Calculated properties

As dangling bond with one As, one Ga and one In back-bond near the Al2O3/As-terminated In0.5Ga0.5As(001) interface, 1.4 Å into the In0.5Ga0.5As from interface 2, the lower As-terminated (001) face of In0.5Ga0.5As against Al2O3, total charge 0, reaction: As-H → H in one of that atom's back bonds | HISS + transition-state theory with a kT/h prefactor (remark: one path at one site in one model; the bonds that change differ from those named; not checked against measurements) | common logarithm of the zero-point-corrected back-reaction rate in s⁻¹ at 125 °C: -7.3 | common logarithm of the zero-point-corrected back-reaction rate in s⁻¹ at 400 °C: 1.2